At the r2SCAN+rVV10 level, a sheet of HfZrSSe<sub>2</sub>Te shows a calculated E<sub>g</sub> of 0.39 eV.

At the SevenNet-0 (machine-learned potential) level, a neutral B vacancy in BaZnBO3F in P-6 (28-atom cell, from the pure elements) shows a defect formation energy of 9.13 eV.

According to DFT-LDA, a neutral Nb vacancy in TaNbN2 in Pmma (32-atom cell, from the pure elements) (remark: doubtful: it includes the strain energy of another functional's geometry) has a defect formation energy of 2.38 eV.

According to rSCAN, potassium tantalate in #148 has a reciprocal of the direction-averaged inverse hole effective mass of 2.236 m0.

At the rev-vdW-DF2 level, a sheet of CdCl2-type nickel chloride in #166 (thickness 1 layer) shows an ionization potential of 6.65 eV.

According to DFT (PBE), the point defect As<sub>S</sub> (site 5 of 5) in Zr<sub>2</sub>Sn<sub>2</sub>S<sub>7</sub>Se in #8 (1 of 14 replaced) has a unit-cell edge length a of 13.32 angstrom, a b lattice parameter of 7.615 angstrom, a length of lattice vector c of 7.310 angstrom, a mean distance between the dopant and its 3 nearest neighbours of 2.794 angstrom and a relative change in volume per atom of 2.704 %.

At the r2SCAN meta-GGA level, the (100) surface of Sc3Al2N5 in C2/m (13.2 Å film) shows an ionization potential of 4.10 eV.

At the DFT (PBEsol) level, the (100) surface of Ge4Si in C2/m (11.5 Å film, hydrogen-capped) shows an EA of 3.65 eV.

According to r2SCAN meta-GGA, BaSrH3NSe6 in P-62c (remark: doubtful: the cell and its end members may not have kept one structure) has a ΔH<sub>mix</sub> relative to Ba<sub>2</sub>H<sub>3</sub>NSe<sub>6</sub> (P-62m) and Sr<sub>2</sub>H<sub>3</sub>NSe<sub>6</sub> (P-62m) of 5.874 meV/atom.

According to PET-MAD-S 1.6 (machine-learned potential), the (111) facet of L12 Pd<sub>3</sub>Sn in #221 (slab thickness = 4.7 Å) has a surface energy σ of 1.26 J/m^2.

At the DFT-LDA level, a sheet of CdI2-type germanium diiodide (4-layer) shows an EA of 3.93 eV.

At the PET-OMAD-S (machine-learned potential) level, the point defect Br<sub>Se</sub> (next to 3 Ti) in TiSnSe<sub>4</sub> in #164 (1 of 16 replaced) (remark: doubtful: it includes the strain energy of another functional's geometry) shows a substitutional energy of -0.55 eV.

According to DFT (PBE), the (110) surface of Pt3NiS4 in Pmmm (14.9 Å film) has an EA of 5.30 eV.

At the DFT (PBE) level, Sb substituting for Si (next to 2 Ge, 3 Si and 5 W) in W3Ge2Si4 in C2/m (1 in 12) shows a unit-cell edge length a of 8.728 angstrom, a b lattice parameter of 3.294 angstrom, a length of lattice vector c of 9.897 angstrom, a mean distance between the dopant and its 10 nearest neighbours of 2.758 angstrom and a relative change in volume per atom of 2.700 %.

At the r2SCAN meta-GGA level, the (101) facet of theta-Al<sub>2</sub>Cu (slab thickness = 9.4 Å) shows a calculated E<sub>g</sub> of 0.00 eV. In experiments on bulk Al2Cu (Al2Cu type, I4/mcm), the band gap is 0 eV (a metal, no gap).

According to HSE06@PBE, the (11-20) facet of wurtzite cadmium sulfide (slab thickness = 8.3 Å) has an ionization potential of 6.78 eV. Experimentally, CdS (P63mc) has an ionisation energy of 7.21 eV.

At the DFT (PBEsol) level, the point defect O<sub>N</sub> (next to 3 Hf and 3 Nb) in HfTaNb<sub>2</sub>N<sub>4</sub> in #156 (1 of 16 replaced) shows an electronic DOS in a window of about ±0.4 eV centered on the Fermi energy of 0.248 states/eV per atom.

At the DFT (PBEsol) level, the point defect Cd<sub>Zn</sub> in Mg<sub>2</sub>ZnO<sub>3</sub> in #164 (1 of 6 replaced) shows a substitutional energy of 1.07 eV.

According to PBE+D3(BJ), a sheet of BiNbC<sub>2</sub> in #160 (thickness 1 layer) has a cleavage energy of 0.51 J/m^2.

According to DFT (PBEsol), SnSi5Ge6 in P3m1 has a unit-cell edge length a of 3.987 angstrom and a length of lattice vector c of 19.58 angstrom.

According to PBE+D3(BJ), a neutral As vacancy (site 1 of 3) in Al5GaNP2As3 in Cm (36-atom cell, from the pure elements) (remark: doubtful: it includes the strain energy of another functional's geometry) has a defect formation energy of 2.58 eV.

According to r2SCAN meta-GGA, the (0001) facet of alumina in #152 (slab thickness = 11.0 Å) has an EA of 3.13 eV. In experiments on Al2O3 (phase not stated), the electron affinity is 1.92 eV.

At the PBE+D3(BJ) level, P substituting for S in Ga2SeS in P63mc (under -1.5% of biaxial strain in the (0001) plane, 1 in 8) (remark: doubtful: the moment doesn't fit the electron count, so bands are partly filled on this k-mesh) shows a calculated maximum gap around the Fermi energy of 0.951 eV and a calculated E<sub>gap</sub> (HOMO-LUMO) of 0.000 eV.

According to DFT (PBE), the neutral point defect V<sub>Te</sub> in rock-salt magnesium telluride (supercell of 54 atoms, under tellurium-rich conditions) has a defect formation energy of 2.49 eV.